Calculated properties

Compound & Symmetry & Case & Functional & Remark & Total magnetic moment change ΔM upon vacancy formation [μB] \\
\hline
Ruddlesden-Popper SnBa₂O₄ & I4/mmm & neutral vacant O site (VO) & HSE & - & 0.00 \\
Ir₂Ba₄O₉ & P6̄2m & neutral vacant O site (VO) & r²SCAN & - & 0.92 \\
Au₃Sm₃Sb₄ & I4̄3d & neutral vacant Au site (VAu) & r2SCAN+rVV10 & 4f moments left out & 0.00 \\
NaAu6Ga4 & P-6m2 & neutral Ga vacancy & r²SCAN & - & 0.00 \\
CoFe₇ & Im3̄m & neutral vacant Fe site (VFe) & r²SCAN & - & -1.41 \\
InBiSe₃ & R3m & neutral vacant Se site (VSe) & HSE06+D3 & - & 0.00 \\
Ta₅HfN₆ & P6̄2m & neutral vacant N site (VN) & r²SCAN & - & 0.00 \\
PdCuS₂ & Pmna & neutral vacant Cu site (VCu) & r²SCAN & - & 0.00 \\
Cs₂SiSe₄ & C2/m & neutral vacant Se site (VSe) & r²SCAN & - & 0.00 \\
BeCdSe₂ & Pna2₁ & neutral vacant Se site (VSe) & r2SCAN+rVV10 & - & 0.00 \\
AlInSb₂ & P4̄m2 & neutral vacant In site (VIn) & r2SCAN+rVV10 & - & 0.00 \\
CdAg₂GeTe₂Se₂ & C2 & neutral vacant Ag site (VAg) & r2SCAN+rVV10 & - & 0.00 \\
VZn₂O₄ & Imma & neutral vacant O site (Va_{O}) & r²SCAN & - & 1.98 \\
Ni₄Fe₃ & I4/mmm & neutral vacant Ni site (VNi) & r²SCAN & - & -0.25 \\
ferroelectric orthorhombic HfO₂ & - & neutral vacant Hf site (VHf) & r²SCAN & - & 0.00 \\
IrBaO₃ & C2/c & neutral vacant O site (VO) & r²SCAN & - & -0.01 \\
double perovskite MoMnSr₂O₆ & P2₁/c & neutral vacant O site (VO) & r2SCAN+U & - & 2 \\
AlAgSc₂ & P4/mmm & neutral vacant Sc site (VSc) & r²SCAN & - & 0.00 \\
Ba2Ru7O18 & P-1 & neutral O vacancy & r²SCAN & - & 0.01 \\
NiLaO₃ & R3̄c & neutral vacant O site (VO) & GGA-PBEsol & - & 0.55 \\
Rb2AgAu3I8 & C2/c & neutral I vacancy & r2SCAN+rVV10 & - & 1 \\
Ga₉Ir₃Ho₂ & Cmcm & neutral vacant Ga site (VGa) & r²SCAN & 4f moments left out & 0.00 \\
CdMg₄Te₅ & P3m1 & neutral vacant Te site (VTe) & r2SCAN+rVV10 & - & 0.00 \\
InEuN & Cmcm & neutral vacant N site (VN) & r²SCAN & - & 1 \\
WTi₂O₆ & P3̄1m & neutral vacant O site (VO) & r²SCAN & - & 2.02 \\
TiNi₂O₄ & Fd3̄m & neutral vacant O site (VO) & r²SCAN & - & 0.00 \\
MgAg₂SiS₄ & I4̄2m & neutral vacant S site (VS) & HSE06+D3 & - & 0.00 \\
PtCuAsS₂ & Cmc2₁ & neutral vacant S site (VS) & r²SCAN & - & 0.00 \\
La2MgIrO6 & P21/c & neutral O vacancy & r²SCAN & - & 0.00 \\
Ga2AlTe3 & C2/m & neutral Ga vacancy & r²SCAN & - & 0.07 \\
Zr4CN3 & C2/m & neutral N vacancy & r²SCAN & - & 0.00 \\
UCrO₄ & Pbcn & neutral vacant O site (VO) & r2SCAN+U & - & 2 \\